crystal & system & theory & remark & result \\
\hline
gas-phase reaction GeMe4 + HF → GeMe3F + CH4 & - & r2SCAN-D4//PBE0-D3(BJ) & - & 298 K reaction enthalpy -105.3 kJ mol⁻¹ \\
reaction Ru(acac)3* + O* → Ru(acac)2* + CH3C(O)2CHC(CH3)O* on Ru(0001) & acac: acetylacetonate & r2SCAN+rVV10//rev-vdW-DF2 & this method puts whole depositions too far uphill; an adsorbed state has a lower form, perhaps behind a barrier & reaction energy for separately adsorbed reactants and products -0.82 eV \\
wurtzite GaN with Y on 16.7% of the cation sites & (0001) film at -1% biaxial strain, one quasi-random Ga40Y8N48 cell & r2SCAN+rVV10 & this method missed its lab check & ordinary component of the high-frequency dielectric tensor, E ⊥ c 5.71; electronic contribution-only relative permittivity ε$_{∞}$,33, 3 ∥ c 5.86 \\
SiH$_{2}$F$_{2}$(ads) on Si-terminated TiSi$_{2}$(111), C54 phase & - & rev-vdW-DF2 & some starts fell apart, so it may be short-lived & ZPE change on adsorption -0.05 eV; sum of net atomic Bader charges over the adsorbate -0.58 e; work function shift on adsorption at 1 adsorbate per 1.36 nm² 0.43 eV; highest harmonic vibrational frequency of the adsorbate 2110 cm⁻¹ \\
reduced-density amorphous InGaZnO$_{4}$ (ρ = 5.24 g cm⁻³) & Zn atom (bonded to 4 O at 1.93 to 2.03 Å) (the higher in coupling of 2 such), pristine structure from quench run 5 & HSE06 on r2SCAN geometries & such values missed their lab check; a learned potential made the glass & ⁶⁷Zn quadrupole coupling C_Q (eQV_zz/h) 29.5 MHz \\
OH-terminated amorphous HfO$_{2}$ (6.7 OH nm⁻²) & F atom (bonded to B, and to Hf of the surface) of intact adsorbed BF3, adsorbate coverage of 0.84 per nm² & r2SCAN on r2SCAN+rVV10 geometries & one small patch, and a learned potential made the glass; a bond of the surface opens & F Bader charge (ground state) -0.83 e; Bader charge on F in the core-hole state, including the charge of the hole -0.03 e; change in adsorbate Bader electron population from the ground state to the core-hole state (overestimates electron transfer) 0.16 \\
*SiF$_{3}$N(CH$_{3}$)$_{2}$ → *N(CH$_{3}$)$_{2}$ + *SiF$_{3}$ on the Si-terminated (10-12) facet of TaSi$_{2}$ & - & harmonic transition-state theory on RPBE//rev-vdW-DF2 & the reactant is unbound in this method, so this means little & decadic logarithm of the forward rate coefficient in s⁻¹ at 200 °C 5.2; decadic logarithm of the forward rate coefficient in s⁻¹ at 300 °C 6.3; decadic logarithm of the forward rate coefficient in s⁻¹ at 400 °C 7.1 \\
the aqueous cleavage of the Si-O bond of Si(OH)3-OSi(OH)3 (a cluster model of SiO2) by water & no further explicit waters, etchant at 1 mol/L, associative path & r2SCAN-D4/SMD//B3LYP-D4 & this method missed its lab check; the change with temperature is unreliable & log10 k (Eyring, per bond, k in s⁻¹, 80 °C, pure water) -7.1; log10 k (Eyring, per bond, k in s⁻¹, 160 °C, pure water) -4.4 \\
an isolated pair of neutral Mo and Rh atoms & lowest electronic state found, relative to the separate atoms & scalar-relativistic r2SCAN & not checked against measurements & interaction energy at a separation of 0.7 Å 916.8 eV; interaction energy at a separation of 0.8 Å 535.2 eV; interaction energy at a separation of 0.9 Å 312.2 eV; interaction energy at a separation of 1 Å 185.3 eV; interaction energy at a separation of 1.1 Å 110.9 eV; interaction energy at a separation of 1.2 Å 66.01 eV \\
H-covered Si(001)-2×1 & reaction H* + H* → H2(g) (recombinative desorption) at neighbouring atoms of two dimers in one row (Si-H and Sn-H), 2.36 nm² cell & r2SCAN+rVV10 & - & d(H–H) at the TS (bond formed) 0.79 Å; transition-state interatomic distance of the Si–H bond broken in the reaction 2.25 Å; transition-state interatomic distance of the Sn–H bond broken in the reaction 2.56 Å; lower bound on the TS imaginary frequency 53 cm⁻¹ \\
the aqueous cleavage of the Si-Si bond of Si(OH)3-SiH3 (a cluster model of silicon) by F⁻ & 6 further explicit waters, etchant at 1 mol/L, associative path & LC-ωPBE-D3(BJ)/SMD//B3LYP-D4 & this method missed its lab check & Gibbs free energy change from the separated reactants to the product complex at 25 °C -80.8 kJ mol⁻¹ \\
Cl interstitial in amorphous In-Ga-O (In:Ga = 1:5) & at a site where it is a chloride anion at net charge -1, Cl bound to neighboring In at 2.54 Å and Ga at 2.66 Å, electron chemical potential at the CBM, μ_Cl = ½μ(Cl$_{2}$) & r2SCAN & a learned potential made the glass; not checked against measurements; one site in one model & E$_{f}$ (q = -1) -0.76 eV \\